DFT-r2SCAN run on Rb2Cm3O6 (C2/m, monoclinic) finished: nearest neighbours (Cm–O) = 2.30 Å, nearest neighbours (Rb–O) = 2.98 Å
DFT-r2SCAN run on BaIn2Sn8 (C2/m, monoclinic) finished: interband ε2 (3 eV) = 14, interband ε2 (5 eV) = 3.0